Calculated properties

Calculations on the (10-11) surface of TiNbC2 (R-3m) (ending in Ti over C) with r2SCAN yield a workfunction of 3.11 eV.

Calculations on a Fe interstitial in t-zirconium dioxide (optimal growth conditions for forming the defect) with r2SCAN with HSE06 band edges (remark: further charges may be stable) yield a formation energy ΔE_f with the Fermi level at the center of the bandgap of 2.30 eV.

Calculations on a vacant S site in 4H-zinc sulphide (P6₃mc) (2b site (1/3, 2/3, 0.44)) with r2SCAN with HSE06 band edges yield an emission bandwidth at room temperature for hole capture by a center of charge +1 of 0.59 eV.

Calculations on the (110) surface of SrCuSn2 (Cmcm) (ending in Sr over Sn) with r2SCAN yield a workfunction of 3.10 eV.

Calculations on ErAl₂Ge₂ (101̄0) (P3̄m1) (outermost layer half a layer of Er, subsurface AlGe) with r2SCAN yield a specific surface energy of 1.10 J/m².

Calculations on a neutral vacant Mg site in Mg₃Ta₂O₈ (Cmce) (in the magnesium-rich limit, 8e position at fractional coordinates 0.25, 0.13, 0.25) with r2SCAN yield a ΔE_f of 10.05 eV.

With HSE06, we obtain for a random alloy of SnSe₀.₇₅Te₀.₂₅ (Pnma) a theoretical SOC-corrected band gap of 0.95 eV and a theoretical minimum direct band gap of 1.33 eV.

Calculations on RuTe2 (C2/m) with r2SCAN+rVV10 yield a theoretical VBM–CBM gap of 0.00 eV. In experiments on RuTe2 (phase not stated), the band gap is 0.25 eV.

With HSE06, we obtain for ordered Sc₀.₁₂₅Ga₀.₈₇₅N (001) (Cm) (outermost layer ScGaN₂, subsurface Ga₂N₂, from the bulk band edges) an EA of 1.43 eV.

Calculations on interstitial Ti in Ba₃TiS₅ (I4/mcm) with r2SCAN+rVV10 with HSE06 band edges (remark: further charges may be stable) yield an emission bandwidth at room temperature for hole capture by a center of charge +1 of 0.36 eV.

Calculations on Mg substituting for Cu in ordered CuAlTe₁.₅Se₀.₅ (C2) (optimal growth conditions for forming the defect) with r2SCAN+rVV10 with HSE06 band edges yield a defect formation energy at the valence band maximum (q = +1) of 0.23 eV and a defect formation energy at the valence band maximum (q = -1) of 4.04 eV.

With r2SCAN, we obtain for SnV₂O₆ (101̄1) (P3̄1m) (outermost layer O, subsurface O and V) an atom-projected moment m of the V atoms closest to the surface of 0.55 μB.